First-principles data

## 4H-SiC, point defect Ir_Si, 4H polytype, charge -2, spin 3/2, on the hexagonal site of Si, about C3v symmetry, nucleus: C with 3 Si at 1.82 to 1.83 Å and 1 Ir at 2.06 Å, 2.06 Å from the atom with the most spin, mean of 3 alike
r2SCAN on HSE06 geometries results
remark: in a test radical the isotropic part was over 25% off the all-electron value
isotropic ¹³C hyperfine coupling a: 2.93 MHz
axial ¹³C hyperfine coupling b (A∥ = a + 2b): 3.35 MHz